Formula & System & Theory & Remark & Result \\
\hline
amorphous MoO$_3$ surface bearing 4.1 OH groups per square nanometer, a model of the native oxide on Mo metal & inhibitor layer of acetic acid (bound by AcOH + OH* → C2H3O2* + H2O), supercell area of 1.46 nm² & HSE06-D3(BJ)//r2SCAN+rVV10 & r2SCAN+rVV10 missed its lab check on layers' densities and losses; one patch of a glass that a learned potential made; the full layer is unfavourable at 200 °C and 100 Pa & saturated surface coverage, with filling stopped when sites run out or the energy gain per further molecule is more than 0.6 eV below that of the first 3.4 molecules per nm² \\
TiN(100) (clean surface) & inhibitor layer of butylphosphonic acid (bound by BuPO3H2 → PC4H10O3* + ½ H2), supercell area of 1.78 nm² & optB88-vdW//r2SCAN+rVV10 & r2SCAN+rVV10 missed its lab check on layers' densities and losses; its electronic state is in doubt & saturated surface coverage, with filling stopped when sites run out or the energy gain per further molecule is more than 2.0 eV below that of the first 5.6 molecules per nm² \\
amorphous SiO2 with 4.1 OH per nm² & inhibitor layer of hexamethyldisilazane (bound by SiMe3(NHSiMe3) + H* → SiC3H9* + SiC3H11N), 1.45 nm² cell & r2SCAN+rVV10 & this method missed its lab check on layers' densities and losses; one patch of a glass that a learned potential made; the slab has a lower form & saturated surface coverage, with filling stopped when sites run out or the energy gain per further molecule is more than 0.5 eV below that of the first 2.8 molecules per nm² \\
OH-terminated amorphous HfO$_2$ (6.7 OH nm⁻²) & inhibitor layer of hexafluoroacetylacetone (enol) (bound by Hhfac + OH* → C5HO2F6* + H2O), supercell area of 1.19 nm² & HSE06-D3(BJ)//r2SCAN+rVV10 & r2SCAN+rVV10 missed its lab check on layers' densities and losses; one patch of a glass that a learned potential made & saturated surface coverage, with filling stopped when sites run out or the energy gain per further molecule is more than 0.6 eV below that of the first 2.5 molecules per nm² \\
a-Al$_2$O$_3$ (F coverage: 7.2 nm⁻²) & inhibitor layer of (dimethylamino)trimethylsilane (bound by SiMe3(NMe2) → SiMe3(NMe2)*), supercell area of 1.11 nm² & r2SCAN+rVV10 & this method missed its lab check on layers' densities and losses; one more molecule would fit; one patch of a glass that a learned potential made; the slab has a lower form & saturated surface coverage, with filling stopped when sites run out or the energy gain per further molecule is more than 0.5 eV below that of the first 0.9 molecules per nm² \\
clean Co(0001) & inhibitor layer of butanethiol (bound by BuSH → C4H9S* + ½ H2), supercell area of 1.47 nm² & optB88-vdW//r2SCAN+rVV10 & r2SCAN+rVV10 missed its lab check on layers' densities and losses & saturated surface coverage, with filling stopped when sites run out or the energy gain per further molecule is more than 1.5 eV below that of the first 6.1 molecules per nm² \\
bare Mo(110) & inhibitor layer of acetone (bound by acetone → C3H5O* + ½ H2), 1.54 nm² cell & rev-vdW-DF2//r2SCAN+rVV10 & r2SCAN+rVV10 missed its lab check on layers' densities and losses & saturated surface coverage, with filling stopped when sites run out or the energy gain per further molecule is more than 1.8 eV below that of the first 4.6 molecules per nm² \\
OH-terminated amorphous TiO$_2$ (4.1 OH nm⁻²) & inhibitor layer of ethanol (bound by EtOH + OH* → C2H5O* + H2O), supercell area of 1.46 nm² & r2SCAN+rVV10 & this method missed its lab check on layers' densities and losses; one patch of a glass that a learned potential made; sensitive to the site & saturated surface coverage, with filling stopped when sites run out or the energy gain per further molecule is more than 0.6 eV below that of the first 4.1 molecules per nm² \\
clean W(110) & inhibitor layer of isopropanol (bound by iPrOH → C3H7O* + ½ H2), supercell area of 1.48 nm² & rev-vdW-DF2//r2SCAN+rVV10 & r2SCAN+rVV10 missed its lab check on layers' densities and losses & saturated surface coverage, with filling stopped when sites run out or the energy gain per further molecule is more than 1.3 eV below that of the first 4.0 molecules per nm² \\
hydroxylated monoclinic ZrO$_2$ (-111) surface with a bridging OH density of 4.5 nm⁻² & inhibitor layer of bis(dimethylamino)dimethylsilane (bound by SiMe2(NMe2)2 + H* → SiC4H12N* + C2H7N), supercell area of 1.33 nm² & optB88-vdW//r2SCAN+rVV10 & r2SCAN+rVV10 missed its lab check on layers' densities and losses & saturated surface coverage, with filling stopped when sites run out or the energy gain per further molecule is more than 0.5 eV below that of the first 2.3 molecules per nm² \\
bare CoSi2(111), ending in a Si-Co-Si trilayer & inhibitor layer of butanethiol (bound by BuSH → C4H9S* + H*), 1.10 nm² cell & RPBE//r2SCAN+rVV10 & r2SCAN+rVV10 missed its lab check on layers' densities and losses & saturated surface coverage, with filling stopped when sites run out or the energy gain per further molecule is more than 1.1 eV below that of the first 2.7 molecules per nm² \\